decomposition of surface-bound MoO₂I₂ to surface-bound MoOI₂ and O on Mo(321) with 10.8 coadsorbed H atoms per nm², slab cell with a surface area of 1.11 nm²
functional: rev-vdW-DF2
remark: the layer rearranges into a higher form than its reference, and a lower one may exist
Mo-O bond length in the transition state (breaking bond): 2.50 Å
rigid-slab imaginary frequency at the first-order saddle point, given as a positive number: 91 1/cm
Bader charge on the adsorbate in the transition state (net): -2.06 e
zero-point energy correction to the forward activation energy: -0.03 eV